[r2SCAN] wurtzite CdSe (P6₃mc) with an In-for-Cd substitution of 6.25%, 1.1×10²¹ per cm³, neutral dopants in a periodic supercell, lattice constants fixed at the undoped r2SCAN+rVV10 values, without SOC (remark: not checked against measurements): mean energy of the In s level in the conduction band (above the valence band edge) = 2.39 eV, bottom of the In s level in the conduction band (above the valence band edge) = 1.86 eV, top of the In s level in the conduction band (above the valence band edge) = 2.70 eV, filling of the In s level in the conduction band = 25 %, share on In of the In s level in the conduction band = 36 %